According to DFT (r2SCAN), RuSc₂LiO₆ [C2/m] (remark: doubtful: it includes the strain energy of another functional's geometry) has an E_form of -2.59 eV per atom. At the DFT (PBEsol) level, Re₅Sc [C2/m] shows a Debye temperature (elastic) of 356.5 K. According to optB86b-vdW, LiK₂Sb [Cmcm] has a volume per atom of 34.9 Å³/atom. At the DFT (r2SCAN) level, Ga₆Co₅V [Immm] shows an E_form of -0.19 eV per atom.